Calculated properties

At the WC level, ordered Sn0.25Ge0.25Si0.5O2 (No. 47) shows a calculated band gap E_g of 1.74 eV.
According to DFT (LDA), Ge2As2Te5 (No. 164) (-3.6% equibiaxial strain in (0001)) has a calculated band gap E_g of 0.00 eV.
At the DFT-PBE level, SiO2 (No. 180) (-0.8% equibiaxial strain in (11-20)) shows a calculated band gap E_g of 5.58 eV. As measured, unstrained SiO2 (phase not stated) has a band gap of 9.0 eV (indirect).
At the DFT-PBEsol level, Re3Bi2S3 (No. 189) shows a calculated band gap E_g of 0.00 eV.